{"formula": "G-phase Zr6Co7Al16", "xc": "DFT (r2SCAN)", "atomic volume [Å³ per atom]": 14.9}
{"formula": "LuPdZn", "sg": "P-62m, hexagonal", "xc": "DFT (r2SCAN)", "atomic volume [Å³ per atom]": 18.6}